Computed values

Formula & Space group & System & Theory & Remark & Highest phonon wavenumber at q = 0 (without LO–TO splitting) [cm^-1] \\
\hline
ordered GeS0.5Se1.5 & #5 & ε = +1.6% along [001], all other strain components zero & PET-MAD-S 1.6 (machine-learned potential) & without LO-TO splitting & 354 \\
RhCuAl2 & #123 & -2% equibiaxial strain in (001) & PET-OMAD-S (machine-learned potential) & without LO-TO splitting & 357 \\